{"formula": "Pd4Au5Bi", "sg": "C2/m", "xc": "r²SCAN", "number of 6p electrons per bismuth atom in filled states": 3.0, "band center ε_6p − EF of occupied Bi states [eV]": -4.18}